Computed values

Calculations on a neutral phosphorus monovacancy (next to 3 Al and 1 In) in CuPt-ordered AlInP<sub>2</sub> (R3m, #160) (28-atom host supercell) with PBE+D3(BJ) yield a total spin moment per cell of 1 μB and a largest atomic spin magnetic moment of 0.050 μB. Calculations on Cl<sub>4</sub>Cs<sub>3</sub>Rb (Im-3m, #229) with PBEsol yield an average electron effective mass of 0.38 m_0. With LDA, we obtain for the (110) surface of TiMoFe2 (P4/mmm) (4.2 Å film) (remark: doubtful: it includes the strain energy of another functional's geometry) a surface energy γ of 2.7 J m-2. Calculations on the (111) surface of L12 Fe3Pd (Pm-3m) (8.6 Å film) with PBE yield a magnetization M of 2.2 μ_B/atom. With LAK, we obtain for AgAuPt (C2/c, #15) (remark: doubtful: it includes the strain energy of another functional's geometry) an enthalpy of formation of 0.0 eV per atom. Calculations on a (11-20)-oriented surface of CSi<sub>3</sub> (P3m1, #156) (6.7 Å thick film) with r2SCAN yield an electron affinity of 4.5 eV. With rVV10, we obtain for an ultrathin sheet of BrFeMnP (Pmm2, #25) (4L) (remark: doubtful) an electron work function of 5.3 eV. With PBE, we obtain for a neutral interstitial nitrogen atom in CHf<sub>2</sub>Sn MAX phase (P6<sub>3</sub>/mmc, #194) (32-atom host supercell) a mean density of states in a window of roughly ±0.4 eV centred on E<sub>F</sub> of 0.318 states/eV per atom.